Compound & Symmetry & System & Method & Areal ballistic conductance for transport normal to the (001) plane [×10¹⁵ S/m²] & Areal ballistic conductance for transport normal to the (100) plane [×10¹⁵ S/m²] & Areal ballistic conductance for transport normal to the (010) plane [×10¹⁵ S/m²] & Areal ballistic conductance for transport normal to the (110) plane [×10¹⁵ S/m²] & Areal ballistic conductance for transport normal to the (101) plane [×10¹⁵ S/m²] & Areal ballistic conductance for transport normal to the (011) plane [×10¹⁵ S/m²] \\
\hline
NaIrO$_{3}$ & Cmcm & geometry optimized at the r²SCAN level, axis convention a < c < b & r²SCAN with spin–orbit coupling & 0.301 & 0.505 & 0.0411 & 0.484 & 0.496 & 0.250 \\